According to r2SCAN+rVV10, Sr2CaBi2Cu2O8 (Ccc2, no. 37) has a density of states at the Fermi level with spin-orbit coupling of 0.10 per eV per atom.
At the r2SCAN level, Pd2Te (Pnma) shows a density of states at the Fermi level with spin-orbit coupling of 0.49 per eV per atom.
At the r2SCAN level, La3PdSn3 (C2/m, no. 12) shows a density of states at the Fermi level with spin-orbit coupling of 0.61 per eV per atom.
At the r2SCAN level, Ti3Rh2Ir (P4/mmm, no. 123) shows a density of states at the Fermi level with spin-orbit coupling of 0.72 per eV per atom and a SOC-corrected cohesive energy of 5.98 eV atom⁻¹.